Calculated properties

Compound; Symmetry; System; Functional; Remark; Result
Cu(100) slab, initially bare, with N surface coverage of 1.0 atoms per square nanometre; -; 1.01 nm² slab cell; r2SCAN+rVV10; -; "mean QTAIM (Bader) atomic charge of added N bonded to 5 Cu -1.19 e; average N–Cu bond length of added N bonded to 5 Cu 1.946 Å"
half-monolayer (2×1) phase of O in triply coordinated sites on Mo(110); -; "surface O atom (bonded to 3 Mo, and to Al of the adsorbate; 0.2 Å above the adsorbate-free surface's top heavy atom; one of 2 alike) beside reacted AlCl3 (split into AlCl2 (on O) and Cl (on Mo)), surface coverage 0.89 nm⁻²"; RPBE ΔSCF on r2SCAN+rVV10 geometries; "its lab check passed, but had no case like this; other products may be lower"; binding energy of the O 1s photoemission line (zero at the Fermi level, calibrated using one measured line) 530.96 eV
titanium nitride (TiN); #225; constant hydrostatic P = 8 GPa, tension ∥ [100], other σ_ij relaxed, σ and ε referenced to the state under P alone; DFT-r2SCAN; past the first instability in r2SCAN; "bond distance r_Ti–N (bond with the largest elongation, ε_tensile = 10%) 2.308 Å; bond distance r_Ti–N (bond with the largest elongation, ε_tensile = 12.5%) 2.360 Å; bond distance r_Ti–N (bond with the largest elongation, ε_tensile = 15%) 2.412 Å; bond distance r_Ti–N (bond with the largest elongation, ε_tensile = 17.5%) 2.465 Å; bond distance r_Ti–N (bond with the largest elongation, ε_tensile = 20%) 2.517 Å"
a free-standing (010) film of 6 cation layers cut from antipolar orthorhombic (Pbca) HfO2; -; indexed on a 10.0 × 5.2 × 5.0 Å cell, bare; r2SCAN+rVV10; not checked against measurements; "bond length averaged over cation layer 1 as counted from each of the two surfaces 2.047 Å; bond length averaged over cation layer 2 as counted from each of the two surfaces 2.123 Å; bond length averaged over cation layer 3 as counted from each of the two surfaces 2.131 Å"
amorphous InGaZnO4; -; "O atom (bonded to 3 In and 1 Zn; 2.62 Å from the defect) at interstitial H (charge -1; as H on metal; nearest metals Zn at 1.7 Å, In at 2.1 Å, Zn at 2.9 Å, Ga at 3.0 Å and In at 3.2 Å)"; DFT-r2SCAN; "such values missed their lab check; a learned potential made the glass; usually not the lowest form at this charge; includes a lasting rearrangement of the glass"; "¹⁷O quadrupolar coupling constant C_Q 2.25 MHz; electric field gradient asymmetry parameter 0.06"
Pca2₁ ZrO₂ with 3.12% Ge on the cation sites; -; zero stress, one Zr₃₁GeO₆₄ SQS supercell, coherent switching, oxygen moving across the cation planes, Pbcm pathway; HSE06 on r2SCAN+rVV10 geometries; not checked against measurements; switching barrier E_b 171.6 meV per formula unit
Rh(acac)3* → Rh(acac)2* + acac* on H-precovered Rh(111) (5.1 H/nm²); -; 1.57 nm² cell, acac: acetylacetonate; harmonic transition-state theory on optB88-vdW//rev-vdW-DF2; "the same calculation in rev-vdW-DF2 missed its lab check on clean surfaces' barriers; any barrier to entering the layer is left out; DFT didn't follow the whole path; may be too fast, as any rise to the separated fragments isn't counted"; log10(reaction probability per collision from the gas) at 300 °C, site blocking by the layer ignored 0.0
(0001) face of beta-Si₃N₄ carrying 6.0 OH and 6.0 NH groups per square nanometer; -; etch step (*N)2(*NH)SiF + HF(g) + NH3(g) → (*N)(*NH)SiF2 + *NH + NH3(g) (HF breaking the Si-N back bond (to *N), with NH3 as the proton's relay), A_cell = 1.50 nm²; RPBE//r2SCAN+rVV10; "not checked against measurements; a better way to the gas may need less; the surface is metastable, as it has a lower form"; desorption energy E_des of the volatile product 0.15 eV